formula; system; method; remark; shortest interatomic distance between La and F [angstrom]; mean change in the vectors of bonds distant from the dopant sites [angstrom]
free-standing (101) slab of tetragonal (P42/nmc) ZrO2 with 6 cation layers; Miller-indexed on a 3.6 × 3.6 × 5.2 Å cell, no adsorbates, 1 La and 1 F on Zr and O sites respectively per 45 Å² cell in the first subsurface cation layer; r2SCAN+rVV10; not checked against measurements; 3.30; 0.03